Q: What does RPBE give for W self-diffusion along the Σ13 (510)[001] symmetric tilt grain boundary in bcc W (remark: the same calculation in r2SCAN missed its lab check; a lower path may exist)?
A: The diffusion barrier of the W vacancy along [001] is 1.16 eV, the diffusion barrier of the W vacancy along [1-50] is 3.05 eV and the E_m(W_i) along [001], self-interstitial is 0.88 eV.